Formula & Method & Remark & Result \\
\hline
reaction Mo(N(CH3)2)4* → Mo(CH3NCH2)(N(CH3)2)3* + H* on Mo(321) & rev-vdW-DF2 & the barrier may be far too high, as the path may not begin at the reactant's lowest pose & stretched C-H bond length in the TS geometry (bond breaking) 1.45 Å; transition-state imaginary-mode wavenumber with immobile slab atoms, sign dropped 848 1/cm; net charge on the adsorbate at the saddle point (Bader partitioning) -1.07 e; change in forward activation energy on including zero-point energy -0.14 eV \\
step in which adsorbed CH3NC(CH3)NCH2 and adsorbed O react to give adsorbed CH3NC(CH3)NCH and adsorbed OH on Rh(111) & rev-vdW-DF2 & - & stretched C-H bond length in the TS geometry (bond breaking) 1.37 Å; H–O distance in the transition state, forming bond 1.28 Å; transition-state imaginary-mode wavenumber with immobile slab atoms, sign dropped 1570 1/cm; net charge on the adsorbate at the saddle point (Bader partitioning) -0.85 e; change in forward activation energy on including zero-point energy -0.16 eV \\
bond scission of adsorbed CH3CH2CH2CH2 that gives CH3CH2CHCH2* and H* on ruthenium (0001) & rev-vdW-DF2 & - & stretched C-H bond length in the TS geometry (bond breaking) 1.50 Å; transition-state imaginary-mode wavenumber with immobile slab atoms, sign dropped 849 1/cm; net charge on the adsorbate at the saddle point (Bader partitioning) -0.25 e; change in forward activation energy on including zero-point energy -0.13 eV \\
the reaction CH3CH(CH)NC(CH3)N* + O* → CH3CH(C)NC(CH3)N* + OH* on Co(0001) & rev-vdW-DF2 & - & stretched C-H bond length in the TS geometry (bond breaking) 1.43 Å; H–O distance in the transition state, forming bond 1.25 Å; transition-state imaginary-mode wavenumber with immobile slab atoms, sign dropped 1601 1/cm; net charge on the adsorbate at the saddle point (Bader partitioning) -2.11 e; change in forward activation energy on including zero-point energy -0.14 eV \\